Computed values

## amorphous TiO2 with 4.1 OH per nm², reaction O-H* + MoO2Cl2 → O-MoO2Cl* + HCl at a full inhibitor layer of acetic acid (bound by AcOH + OH* → C2H3O2* + H2O; 4.1 per nm²), less one molecule per cell,, 1.46 nm² cell
r2SCAN+rVV10 results
remark: not checked against measurements; one patch of a glass that a learned potential made
transition-state energy (relative to the separated reactants): -0.25 eV
activation barrier (from the adsorbed state): 0.75 eV
shift of the transition-state energy by the inhibitor (inhibited less uninhibited surface, each at its best site): 0.62 eV
reaction energy (from the separated reactants to the adsorbed products): -0.69 eV
reaction energy (from the separated reactants to the separated products): -0.39 eV

## methylated a-SiO₂ slab modeling SiOCH, bearing 2.8 Si-CH₃ groups and 1.4 OH groups per nm², reaction O-H* + RuCp2 → O-Ru(C5H5)* + CpH (RuCp2 = bis(cyclopentadienyl)ruthenium) at a full inhibitor layer of bis(dimethylamino)dimethylsilane (bound by SiMe2(NMe2)2 + H* → SiC4H12N* + C2H7N; 0.7 per nm²), 1.45 nm² surface unit cell
optB88-vdW//r2SCAN+rVV10 results
remark: not checked against measurements; one patch of a glass that a learned potential made; the slab may have a lower form
transition-state energy (relative to the separated reactants): 1.53 eV
activation barrier (from the adsorbed state): 2.35 eV
shift of the transition-state energy by the inhibitor (inhibited less uninhibited surface, each at its best site): 0.48 eV
reaction energy (from the separated reactants to the adsorbed products): 0.69 eV
reaction energy (from the separated reactants to the separated products): 2.26 eV

## a-Al₂O₃ with a surface OH coverage of 7.2 per nm², reaction O-H* + HfCl4 → O-HfCl3* + HCl at a full inhibitor layer of aniline (bound by aniline + OH* → C6H6N* + H2O; 4.5 per nm²), 1.11 nm² surface unit cell
optB88-vdW//r2SCAN+rVV10 results
remark: not checked against measurements; from a constrained structure, not a true saddle; one patch of a glass that a learned potential made; other bonds change too; the slab has a lower form
transition-state energy (relative to the separated reactants): 4.67 eV
activation barrier (from the adsorbed state): 5.13 eV
shift of the transition-state energy by the inhibitor (inhibited less uninhibited surface, each at its best site): 6.19 eV

## clean Pt(111), reaction MoO2Cl2 → MoO2Cl* + Cl* at a full inhibitor layer of butanethiol (bound by BuSH → C4H9S* + ½ H2; 5.4 per nm²), 1.67 nm² surface unit cell
optB88-vdW//r2SCAN+rVV10 results
remark: not checked against measurements; from a constrained structure, not a true saddle; the top may be a constrained point on the way into the layer
transition-state energy (relative to the separated reactants): 1.05 eV
shift of the transition-state energy by the inhibitor (inhibited less uninhibited surface, each at its best site): 2.16 eV

## H-containing amorphous SiBCN (8 at.% H, simulated as Si₂₈B₂₄N₅₄C₈H₁₀), reaction Si-C + H2 → Si-H + H-C of one molecule with one Si-C bond, single typical site: bond length 1.9 Å, Si under attack with 3 N and 1 C neighbors, departing C with 2 B and 2 Si neighbors and angles to the bond of 99°, 107° and 119°
r2SCAN on r2SCAN+rVV10 geometries results
remark: barely checked against measurements; the glass is a bond-switching model; other bonds change too; this glass's gap and easiest reactions may be those of defects; probably about 0.2 eV too low, to judge by coupled cluster on molecules
transition-state energy (relative to the free gas and the empty glass): 3.49 eV
activation barrier (from the molecule's lowest state beside the bond): 3.57 eV

## bare W(110), reaction Hf(MeCp)2Me(OMe) → Hf(MeCp)2(OMe)* + Me* (Hf(MeCp)2Me(OMe) = methoxo(methyl)bis(methylcyclopentadienyl)hafnium), 1.13 nm² cell
RPBE//r2SCAN+rVV10 results
remark: r2SCAN+rVV10 missed its lab check on barriers; a lower path may exist; crowded by its periodic images; the saddle may be that of another motion
transition-state energy (relative to the separated reactants): 0.45 eV

## amorphous Si₃N₄ surface with 4.3 NH₂ nm⁻² and 4.3 NH nm⁻², reaction [CH3O3S]* + MoO2Cl2 → Cl* + [CH3O3S]MoO2Cl at a full inhibitor layer of methanesulfonic acid (bound by MeSO3H + NH2* → CH3SO3* + NH3; 3.4 per nm²), 1.16 nm² surface unit cell
rev-vdW-DF2//r2SCAN+rVV10 results
remark: not checked against measurements; from a constrained structure, not a true saddle; its edge-sharing tetrahedra may be unusually reactive; one patch of a glass that a learned potential made; the slab has a lower form
transition-state energy (relative to the separated reactants): 1.78 eV
activation barrier (from the adsorbed state): 2.36 eV

## amorphous Si-O-C network in which 9% of the atoms are C and none are H (model stoichiometry Si₄₂C₁₀O₆₄), reaction Si-C + NH3 → Si-NH2 + H-C of one molecule with one Si-C bond, lowest among the bonds of this kind examined
r2SCAN+rVV10 results
remark: barely checked against measurements; the glass is a bond-switching model; probably about 0.2 eV too low, to judge by coupled cluster on molecules
transition-state energy (relative to the free gas and the empty glass): 0.21 eV

## bare Cu(111), reaction [C6H6N]* + Hf(OtBu)4 → OtBu* + [C6H6N]Hf(OtBu)3 (Hf(OtBu)4 = tetrakis(tert-butoxo)hafnium) at a full inhibitor layer of aniline (bound by aniline → C6H6N* + ½ H2; 5.4 per nm²), 1.48 nm² cell
optB88-vdW//r2SCAN+rVV10 results
remark: not checked against measurements; a surface atom is drawn up, over an unknown barrier; an inhibitor lifts off the surface, over an unknown barrier; an unconfirmed saddle
transition-state energy (relative to the separated reactants): 0.87 eV
activation barrier (from the adsorbed state): 1.89 eV

## clean Ru(0001), reaction [C4H10O3P]H* + MoO2Cl2 → [C4H10O3P]MoOCl2(OH)* at a full inhibitor layer of butylphosphonic acid (bound by BuPO3H2 → PC4H10O3* + ½ H2; 5.7 per nm²), 1.57 nm² surface unit cell
optB88-vdW//r2SCAN+rVV10 results
remark: not checked against measurements; an inhibitor lifts off the surface, over an unknown barrier; an unconfirmed saddle; its electronic state is in doubt; the reference layer relaxed to a lower form
transition-state energy (relative to the separated reactants): 0.33 eV

## a-HfO₂ with a surface OH coverage of 6.7 per nm², reaction [C4H9S]* + MoO2Cl2 → Cl* + [C4H9S]MoO2Cl at a full inhibitor layer of butanethiol (bound by BuSH + OH* → C4H9S* + H2O; 3.3 per nm²), less one molecule per cell,, 1.19 nm² surface unit cell
optB88-vdW//r2SCAN+rVV10 results
remark: not checked against measurements; from a constrained structure, not a true saddle; one patch of a glass that a learned potential made; the constraint may raise the top
transition-state energy (relative to the separated reactants): -0.74 eV
activation barrier (from the adsorbed state): 0.46 eV

## borophosphosilicate glass (Si₂₈B₆P₄O₇₅, B:P:Si = 3:2:14), reaction P-O + H2O → P-OH + H-O of one molecule with one P-O bond, local environment of one typical 1.56 Å bond: 4 O around the attacked P, 1 P and 1 Si around the departing O, with a 147° bond angle at the latter
PBE0-D3(BJ) on r2SCAN+rVV10 geometries results
remark: barely checked against measurements; the glass is a bond-switching model; other bonds change too; probably about 0.2 eV too low, to judge by coupled cluster on molecules; the highest of 2 saddles; the H passes by way of another atom; a higher saddle may lie on the way
transition-state energy (relative to the free gas and the empty glass): 1.24 eV

## amorphous hydrogenated silicon carbonitride (a-SiCN:H) containing 21 at.% hydrogen (Si₄₆N₃₂C₂₆H₂₈ model), reaction Si-H + HF → Si-F + H2 of one molecule with one Si-H bond, 3-bond average, typical sites
r2SCAN on r2SCAN+rVV10 geometries results
remark: barely checked against measurements; the glass is a bond-switching model; this glass's gap and easiest reactions may be those of defects; probably about 0.2 eV too low, to judge by coupled cluster on molecules
transition-state energy (relative to the free gas and the empty glass): 1.20 eV
activation barrier (from the molecule's lowest state beside the bond): 1.75 eV

## bare cubic TaN(100), distorted, reaction HfI4 → HfI3* + I*, 1.54 nm² surface unit cell
optB88-vdW//r2SCAN+rVV10 results
remark: r2SCAN+rVV10 missed its lab check on barriers; a structure isn't fully relaxed; its electronic state is in doubt; the ideal slab's distortion is peculiar to this cell
transition-state energy (relative to the separated reactants): -3.40 eV

## porous low-k organosilicate glass (SiCOH) with two methyl groups per three Si atoms (simulated as Si₂₇C₁₈O₄₅H₅₄), reaction Si-CH3 + H2 → Si-H + CH4 of one molecule with one Si-CH3 bond, single typical site: bond length 1.83 Å, Si under attack with 3 O and 1 C neighbors, departing C with 3 H and 1 Si neighbors and angles to the bond of 110°, 110° and 112°
rev-vdW-DF2 on r2SCAN+rVV10 geometries results
remark: barely checked against measurements; the glass is a bond-switching model; other bonds change too; probably about 0.2 eV too low, to judge by coupled cluster on molecules
transition-state energy (relative to the free gas and the empty glass): 2.94 eV
activation barrier (from the molecule's lowest state beside the bond): 3.04 eV

## vitreous Si₄O₅N₂, reaction Si-N + HF → Si-F + H-N of one molecule with one Si-N bond, lowest among the bonds of this kind examined
PBE0-D3(BJ) on r2SCAN+rVV10 geometries results
remark: barely checked against measurements; a learned potential made the glass; probably about 0.2 eV too low, to judge by coupled cluster on molecules; the attacked bond doesn't fully break
transition-state energy (relative to the free gas and the empty glass): -0.18 eV